GGA-PBEsol run on Pt2CaGeSi [No. 129], (100) surface plane, 10.6 Å thin film finished: surface energy = 1.01 J m⁻²
HSE06 run on CrB-type titanium monoboride, (100) surface plane, 8.1 Å thin film (remark: doubtful: it includes the strain energy of another functional's geometry) finished: surface energy = 3.52 J m⁻²
LDA run on AuSrAs [No. 109], (110) surface plane, 7.7 Å thin film (remark: doubtful: it includes the strain energy of another functional's geometry) finished: surface energy = 0.75 J m⁻²
PET-MAD-S 1.6 (machine-learned potential) run on Al3Pd2Sc3Si [No. 189], (10-10) surface plane, 6.1 Å thin film finished: surface energy = 1.64 J m⁻²
HSE12 run on Pb2SeTe [No. 59], (100) surface plane, 17.7 Å thin film (remark: doubtful: it includes the strain energy of another functional's geometry) finished: surface energy = 0.29 J m⁻²
PBEsol+SOC run on PuMn2Si2 [I4/mmm], (100) surface, 3.8 Å film (remark: doubtful) finished: surface energy = 2.32 J m⁻²
r²SCAN run on Co6FeMn5 [No. 65], (010) surface plane, 6.0 Å thin film finished: surface energy = 2.38 J m⁻²
PET-OMAD-S+D3(BJ) (machine-learned potential) run on CdHg4S2Se3 [Imm2], (100) surface, 4.3 Å film finished: surface energy = 0.40 J m⁻²
MEAM (force field) run on Co3Ni [R-3m], (11-20) surface, 4.9 Å film finished: surface energy = 2.03 J m⁻²
PET-MAD-S 1.6 (machine-learned potential) run on ZnCd2SeTe2 [No. 119], (100) surface plane, 4.4 Å thin film finished: surface energy = 0.27 J m⁻²
vdW-DF3-opt1 run on Ga4Cu4Ca3 [No. 217], (100) surface plane, 11.2 Å thin film (remark: doubtful: it includes the strain energy of another functional's geometry) finished: surface energy = 1.34 J m⁻²
optB86b-vdW run on MgPb2Se3 [P-3m1], (10-10) surface, 10.8 Å film (remark: doubtful: it includes the strain energy of another functional's geometry) finished: surface energy = 0.65 J m⁻²